| Compound | Space group | Method | Result | experiment |
|---|---|---|---|---|
| Pt3In5 | I4/m | r2SCAN | density 11.59 g/cm³; energy above competing phases 41 meV/atom; cohesive energy 4.20 eV/atom; states at Fermi level 0.35 per eV per atom | - |
| Ta7SnO (tantalum tin oxide) | I-4m2, #119 | r2SCAN | density 15.25 g/cm³; energy above competing phases 159 meV/atom; cohesive energy 7.26 eV/atom; states at Fermi level 0.61 per eV per atom | - |
| Mg4Rh4Pt3Ge6 | Pm-3n | r2SCAN | density 9.52 g/cm³; energy above competing phases -31 meV/atom; cohesive energy 4.72 eV/atom; states at Fermi level 0.25 per eV per atom | - |
| Ca43Sc6Al17 intermetallic | P1, #1 | r2SCAN | density 1.98 g/cm³; energy above competing phases 62 meV/atom; cohesive energy 2.79 eV/atom; states at Fermi level 0.38 per eV per atom | - |
| VSbS3 | R-3, #148 | r2SCAN+rVV10 | density 4.03 g/cm³; energy above competing phases 113 meV/atom; cohesive energy 4.08 eV/atom | - |
| FeB4O7 | Fdd2, #43 | r2SCAN+U | density 3.77 g/cm³; energy above competing phases 29 meV/atom | - |
| PbCu16Be7SnSi7Te32 | P-42m | HSEsol | density 5.84 g/cm³ | - |
| Th2ZrO6 (thorium zirconium oxide) | P-3m1, #164 | r2SCAN | density 8.94 g/cm³; energy above competing phases 80 meV/atom; cohesive energy 7.81 eV/atom | - |
| BiTiRuO6 | P312 | r2SCAN | density 6.62 g/cm³; energy above competing phases -3 meV/atom; cohesive energy 5.26 eV/atom | - |
| YRh2Si2 (yttrium rhodium silicide) | I4/mmm, #139 | r2SCAN | density 7.17 g/cm³; energy above competing phases -101 meV/atom; cohesive energy 6.06 eV/atom; states at Fermi level 0.44 per eV per atom | - |
| χ-WCo3 | - | r2SCAN | density 13.02 g/cm³; cohesive energy 5.45 eV/atom; states at Fermi level 0.673 per eV per atom | - |
| Rh2TiGa intermetallic | P4/mmm, #123 | PBEsol | density 9.66 g/cm³; states at Fermi level 0.67 per eV per atom | - |
| Ti25Pd27Sn26 | R3 | r2SCAN | density 7.77 g/cm³; energy above competing phases 29 meV/atom; cohesive energy 4.61 eV/atom; states at Fermi level 0.27 per eV per atom | - |
| HfTiSb (hafnium titanium antimonide) | I4/mmm, #139 | r2SCAN | density 9.58 g/cm³; energy above competing phases -38 meV/atom; cohesive energy 5.13 eV/atom; states at Fermi level 0.55 per eV per atom | - |
| RbSrBO3 | P213, #198 | r2SCAN | density 3.36 g/cm³; energy above competing phases 35 meV/atom; cohesive energy 5.55 eV/atom | - |
| Ti2CuAu3In2 intermetallic | P-4m2, #115 | HSE06 | density 11.55 g/cm³; energy above competing phases 43 meV/atom | - |
| Ti6S7 (titanium sulfide) | Imm2, #44 | r2SCAN+rVV10 | density 4.23 g/cm³; cohesive energy 5.51 eV/atom; states at Fermi level 0.195 per eV per atom | - |
| LiLa2LuSi2O8F2 | P-1, #2 | r2SCAN | density 5.45 g/cm³; energy above competing phases 27 meV/atom; cohesive energy 6.53 eV/atom | - |
| ScCuSb | R3m | r2SCAN | density 6.30 g/cm³; energy above competing phases 73 meV/atom; cohesive energy 4.16 eV/atom; states at Fermi level 0.25 per eV per atom | - |
| ordered Ba0.375Ca0.625Te | R-3m, #166 | r2SCAN+rVV10 | density 4.70 g/cm³; energy above competing phases 36 meV/atom; cohesive energy 4.32 eV/atom | - |
| Sc4Hf2C5 (scandium hafnium carbide) | C2/m, #12 | PBEsol | density 6.51 g/cm³; energy above competing phases 68 meV/atom; states at Fermi level 0.24 per eV per atom | - |
| Tc3Ni intermetallic | P63/mmc, #194 | r2SCAN | density 11.10 g/cm³; energy above competing phases -62 meV/atom; cohesive energy 5.98 eV/atom; states at Fermi level 0.51 per eV per atom | - |
| LiBC7 | Pmmm, #47 | r2SCAN | density 2.00 g/cm³; energy above competing phases 53 meV/atom; cohesive energy 6.88 eV/atom; states at Fermi level 0.03 per eV per atom | - |
| CoRuAl2 intermetallic | P4/mmm, #123 | r2SCAN | density 7.15 g/cm³; cohesive energy 5.17 eV/atom; states at Fermi level 0.48 per eV per atom | - |
| RbInTe2 (rubidium indium telluride) | I4/mcm, #140 | r2SCAN | density 5.05 g/cm³; energy above competing phases -65 meV/atom; cohesive energy 2.82 eV/atom | - |
| BaSi2O5 (barium disilicate) | Cmce, #64 | r2SCAN | density 5.08 g/cm³; energy above competing phases 159 meV/atom; cohesive energy 6.21 eV/atom | BaSi2O5 (amorphous): density 3.734 g/cm³ |
| Bi3CuO6 | P2/m | r2SCAN+U | density 8.95 g/cm³; energy above competing phases 85 meV/atom | - |
| tetragonal TiSnO3 | - | r2SCAN+U | density 5.37 g/cm³; energy above competing phases 100 meV/atom | - |
| Zr3CoAs2 (zirconium cobalt arsenide) | Pnma, #62 | r2SCAN | density 7.43 g/cm³; energy above competing phases 38 meV/atom; cohesive energy 5.56 eV/atom; states at Fermi level 0.53 per eV per atom | - |
| PtCu6 intermetallic | R-3m, #166 | r2SCAN | density 11.29 g/cm³; energy above competing phases 52 meV/atom; cohesive energy 4.20 eV/atom; states at Fermi level 0.29 per eV per atom | - |
| MnAlAs2 (manganese aluminum arsenide) | P3m1, #156 | r2SCAN | density 4.61 g/cm³; energy above competing phases 207 meV/atom; cohesive energy 3.47 eV/atom; states at Fermi level 0.25 per eV per atom | - |
| Ni3In2Al2 intermetallic | I4/mmm, #139 | r2SCAN | density 7.48 g/cm³; cohesive energy 4.06 eV/atom; states at Fermi level 0.406 per eV per atom | - |